Simulation summary

When the reaction Al(CH3CH(CH2)CH3)2Cl* → Al(CH3CH(CH2)CH3)Cl* + CH3CH(CH2)CH3* on Al-terminated γ-TiAl(110) is calculated with harmonic transition-state theory on rev-vdW-DF2 (remark: this method missed its lab check on barriers; no saddle, as the path falls straight to the products), the log10 k_fwd (s⁻¹) at 200 °C is 13.0, the log10 k_fwd (s⁻¹) at 300 °C is 13.1, the log10 k_fwd (s⁻¹) at 400 °C is 13.1, the log10(k_rev/s⁻¹) at 300 °C, per site at unit coverages is 11.2 and the log10 of the fraction of gas-phase collisions with the surface that lead to reaction at 300 °C is 0.0.